DFT results

According to r²SCAN on HSE06 geometries, a Ga–N defect pair (Ga_Zn–N_O) in monoclinic indium gallium zinc oxide (InGaZnO₄) in P2/m, #10 (Ga and Zn ordered in rows, charge +1, spin 1/2, on the O site with 2 Ga and 2 Zn at a mean 2.03 Å, about Cs symmetry, nucleus: In with 6 O at 2.14 to 2.22 Å, 3.22 Å from the atom with the most spin) has a ¹¹⁵In nuclear quadrupole coupling constant of 130 MHz and a ∫(ρ↑ − ρ↓) dV over the atom's Voronoi cell of -0.002 electrons.

According to r²SCAN on HSE06 geometries, a F–F defect pair (Fᵢ–Fᵢ) in bixbyite diindium trioxide (charge -1, spin 1/2, about C1 symmetry, nucleus: In with 6 O at 2.11 to 2.24 Å, 4.64 Å from the atom with the most spin) (remark: the sign means little, as η is near 1) has a ¹¹⁵In nuclear quadrupole coupling constant of -97.2 MHz.